DFT results

BaSrMo2O6 [Fm-3m] by r2SCAN meta-GGA => bulk modulus K 188 GPa
trigonal HfTa<sub>3</sub>C<sub>2</sub> [P3m1], (01-13)-oriented surface by r2SCAN meta-GGA => specific surface energy 2.59 J/m^2
O'3-NaNiO2 [C2/m], start: r²SCAN by spin-polarised G₀W₀@r²SCAN (with r²SCAN+U's spin-orbit coupling added) => QP gap E<sub>g</sub> (G0W0/r2SCAN, with spin-orbit interaction) 1.13 eV, CBM spin splitting (G0W0+SOC, r²SCAN starting point) 0.00 eV, r2SCAN+G0W0+SOC separation between the conduction band edge and the lowest unoccupied d state 0.00 eV
SrAl2O4 [P21/m] by r2SCAN meta-GGA => mass per unit volume 4.40 g/cm³, signed distance to the hull of all other phases (positive above) 53 meV/atom, E<sub>coh</sub> 6.17 eV atom⁻¹